Ir(111)-(2×2) with 0.25 ML of O in fcc sites, surface Ir atom (bonded to 9 Ir, and to Ir of the adsorbate; 1.2 Å below the adsorbate-free surface's top heavy atom; one of 3 alike) beside intact adsorbed (1,3-cyclohexadiene)(methylcyclopentadienyl)iridium, θ = 0.98 nm⁻²; RPBE ΔSCF on r²SCAN+rVV10 geometries (remark: its lab check passed, but had no case like this; partly dissociated, with a bond stretched by over 18%; a bond of the surface opens); Ir 4f7/2 binding energy (referenced to the Fermi level, calibrated to one measured line): 60.52 eV; Ir 4f7/2 BE shift from the substrate signal: -0.29 eV